First-principles data

MnFeCo (Fmm2), (100) surface, 4.1 Å film / DFT-PBE / magnetic moment 2.82 μ_B/atom
NaCrSe2 (R-3m), (11-20) surface, 5.7 Å film / DFT (LDA) / magnetic moment 0.75 μ_B/atom